Al(CH3) adsorbed on Al/Ru-terminated RuAl(110) / rev-vdW-DF2 / shortest bond from adsorbate Al to surface Ru 2.47 Å / shortest bond from adsorbate Al to surface Al 2.85 Å / Al-C bond length within the adsorbate 1.96 Å / C-H bond length within the adsorbate 1.10 Å